r2SCAN+rVV10 predicts that Cs2Rb5O2Cl3 [I4/mmm] has an electron density-of-states effective mass of 0.44 mₑ, an effective density of states at the conduction band edge at 300 K of 7.2e+18 per cm³, an energy distance from the lowest conduction band to the next of 0.64 eV, a hole eff. mass of 1.5 mₑ, a valence-band density-of-states effective mass of 5.0 mₑ and a N_v at 300 K of 2.8e+20 per cm³. r2SCAN+rVV10 gives orthorhombic barium lanthanum sulfide BaLa₂S₄ [No. 63] an electron density-of-states effective mass of 0.75 mₑ, an effective density of states at the conduction band edge at 300 K of 1.6e+19 per cm³, an energy distance from the lowest conduction band to the next of 0.08 eV, a hole eff. mass of 2.0 mₑ, a valence-band density-of-states effective mass of 4.1 mₑ and a N_v at 300 K of 2e+20 per cm³.